Simulation summary

| Crystal | Symmetry | System | Method | Calculated band-gap energy [eV] |
|---|---|---|---|---|
| SiGe₃ | P4̄m2, #115 | - | r2SCAN+rVV10 | 0.43 |
| InGa₃Al₂As₆ | P3m1, #156 | -0.5% biaxial strain in the (11-20) plane | HSE06@PBE | 1.03 |